{"formula": "Ag2Al5", "sg": "R-3m", "xc": "r2SCAN", "formation energy [eV per atom]": 0.0}
{"formula": "InAl3P4", "sg": "P-43m", "case": "Be_{Al}", "xc": "derived from HSE06, and from the study of a defect (r²SCAN, against HSE06's band edges)", "distance of the dopant's acceptor level from the nearer band edge [eV]": 0.17}
{"formula": "Li2Ba5W3O15", "sg": "P63mc", "xc": "r²SCAN+rVV10", "bulk modulus [GPa]": 106}
{"formula": "monoclinic As2Se3", "case": "Pd_{i}", "xc": "the study of a defect in DD-RSH-CAM (with r²SCAN+rVV10's lattice and size correction)", "defect's donor level by DD-RSH-CAM, below the conduction-band bottom [eV]": 0.92, "defect's deepest level by DD-RSH-CAM, from the nearer band edge [eV]": 0.92}